DFT results

Crystal	Method	Result
CsCl-type HoRh(100)/cubic TaN(100)	r2SCAN+rVV10	W_sep 2.94 J m⁻²; d_min (film–substrate) 2.13 Å; contact potential difference (CPD) 1.01 eV
orthorhombic Si2CN4(100)/cubic CsBr(110)	r2SCAN+rVV10	W_sep 0.352 J m⁻²; d_min (film–substrate) 2.36 Å; interfacial dipole energy 1.09 eV